Computed values

B2GP-PLYP-D3(BJ)//ωB97X-D3(BJ) predicts that the gas-phase dissociative ionization e⁻ + GeCl3(dmae) → GeCl2(dmae) + Cl⁺ + 2 e⁻ (dmae: 2-dimethylaminoethoxo) (remark: not checked against measurements) has a thermochemical threshold energy at 0 K of 16.45 eV. PBE0-D3(BJ)//ωB97X-D3(BJ) gives the gas-phase dissociative electron attachment e⁻ + EtCOOH → CH2C(O)OH⁻ + CH3 (parent molecule: propionic acid) (remark: not checked against measurements) a thermochemical threshold energy at 0 K of 1.94 eV. ωB97M-V//ωB97X-D3(BJ) gives the gas-phase dissociative electron attachment e⁻ + Si(NMe2) → Si + NMe2⁻ (remark: not checked against measurements) a thermochemical threshold energy at 0 K of 3.47 eV. r2SCAN-D4//ωB97X-D3(BJ) gives the gas-phase dissociative ionization e⁻ + HfS2 → HfS⁺ + S + 2 e⁻ (remark: not checked against measurements) a thermochemical threshold energy at 0 K of 12.43 eV. ωB97M-V//ωB97X-D3(BJ) predicts that the gas-phase EI fragmentation pathway BH₃(CO) + e⁻ → BH₂(CO) + H⁺ + 2e⁻ (remark: not checked against measurements) has a thermochemical threshold energy at 0 K of 16.75 eV. PBE0-D3(BJ)//ωB97X-D3(BJ) predicts that the gas-phase dissociative ionization e⁻ + SiH2(NCMe) → SiH(NCMe)⁺ + H + 2 e⁻ (NCMe: acetonitrile) (remark: not checked against measurements) has a thermochemical threshold energy at 0 K of 9.34 eV. PBE0-D3(BJ)//ωB97X-D3(BJ) gives electron-impact dissociative attachment of LaCl₃(AsH₃) gas forming LaCl₂(AsH₃) and Cl⁻ (remark: not checked against measurements) a thermochemical threshold energy at 0 K of 1.89 eV. r2SCAN-D4//ωB97X-D3(BJ) predicts that the gas-phase ion-pair formation e⁻ + Ru(chd)(CO)2 → Ru(chd)(CO)⁻ + CO⁺ + e⁻ (chd: 1,3-cyclohexadiene) (remark: not checked against measurements) has a thermochemical threshold energy at 0 K of 15.12 eV. ωB97M-V//ωB97X-D3(BJ) predicts that H-atom loss on electron ionization of gaseous PH₂(NCO) (products: PH(NCO)⁺ + H + 2 e⁻) (remark: not checked against measurements) has a thermochemical threshold energy at 0 K of 11.67 eV. r2SCAN-D4//ωB97X-D3(BJ) predicts that the reaction CFBr₂(g) + e⁻ → CFBr⁻(g) + Br(g) (remark: not checked against measurements) has a thermochemical threshold energy at 0 K of 0.70 eV. B2GP-PLYP-D3(BJ)//ωB97X-D3(BJ) gives electron-impact ion-pair formation from gas-phase Ni(CO)₃(OH₂) producing Ni(CO)₃⁻ and H₂O⁺ (remark: not checked against measurements; spin-contaminated) a thermochemical threshold energy at 0 K of 12.02 eV. ωB97M-V//ωB97X-D3(BJ) gives electron-impact dissociative attachment of HfH₃(SH) gas forming HfH₂(SH) and H⁻ (remark: not checked against measurements) a thermochemical threshold energy at 0 K of 2.61 eV. B2GP-PLYP-D3(BJ)//ωB97X-D3(BJ) predicts that the gas-phase ion-pair formation e⁻ + Ir(C5Me5)(C2H4) → Ir(C5Me5)⁻ + C2H4⁺ + e⁻ (remark: not checked against measurements) has a thermochemical threshold energy at 0 K of 12.62 eV. PBE0-D3(BJ)//ωB97X-D3(BJ) gives dissociative attachment of a free electron to an isolated SeI molecule to form Se⁻ and I (remark: not checked against measurements) a thermochemical threshold energy at 0 K of 0.13 eV. ωB97M-V//ωB97X-D3(BJ) gives the gas-phase ion-pair formation e⁻ + YH(NHMe)2 → YH(NHMe)⁻ + NHMe⁺ (rearranged) + e⁻ (remark: not checked against measurements) a thermochemical threshold energy at 0 K of 9.14 eV. r2SCAN-D4//ωB97X-D3(BJ) predicts that the reaction AlHI(g) + e⁻ → AlI⁻(g) + H(g) (remark: not checked against measurements) has a thermochemical threshold energy at 0 K of 1.16 eV. r2SCAN-D4//ωB97X-D3(BJ) predicts that the gas-phase DEA pathway of Mo(CO)(NH₃) with Mo(NH₃)⁻ as the ionic fragment and CO as the neutral fragment (remark: not checked against measurements) has a thermochemical threshold energy at 0 K of 1.31 eV. PBE0-D3(BJ)//ωB97X-D3(BJ) gives the gas-phase ion-pair formation e⁻ + SiH2=NH → SiHNH⁺ (rearranged) + H⁻ + e⁻ (parent molecule: silanimine) (remark: not checked against measurements) a thermochemical threshold energy at 0 K of 8.78 eV. r2SCAN-D4//ωB97X-D3(BJ) gives the gas-phase dissociative electron attachment e⁻ + MoCp(allyl)(CO) → MoCp(allyl)⁻ + CO (remark: not checked against measurements; a ground state's spin is unsure) a thermochemical threshold energy at 0 K of 1.37 eV. ωB97M-V//ωB97X-D3(BJ) gives the gas-phase dissociative ionization e⁻ + RuBr2(CO)3 → RuBr(CO)3⁺ + Br + 2 e⁻ (remark: not checked against measurements) a thermochemical threshold energy at 0 K of 10.34 eV. r2SCAN-D4//ωB97X-D3(BJ) gives the gas-phase dissociative ionization e⁻ + iPr-amd → (CH3)2CHNCNCH(CH3)2⁺ + CH3 + 2 e⁻ (parent molecule: the neutral radical of the N,N'-diisopropylacetamidinato ligand) (remark: not checked against measurements) a thermochemical threshold energy at 0 K of 9.04 eV. B2GP-PLYP-D3(BJ)//ωB97X-D3(BJ) gives the gas-phase dissociative electron attachment e⁻ + InCl2(OtBu) → InCl2 + OtBu⁻ (remark: not checked against measurements) a thermochemical threshold energy at 0 K of 1.28 eV. ωB97M-V//ωB97X-D3(BJ) gives the gas-phase dissociative ionization e⁻ + InCl2(OtBu) → InCl2⁺ + OtBu + 2 e⁻ (remark: not checked against measurements) a thermochemical threshold energy at 0 K of 11.13 eV. r2SCAN-D4//ωB97X-D3(BJ) predicts that the gas-phase dissociative electron attachment e⁻ + AlH2(tBu) → AlH(tBu)⁻ + H (remark: not checked against measurements) has a thermochemical threshold energy at 0 K of 2.41 eV.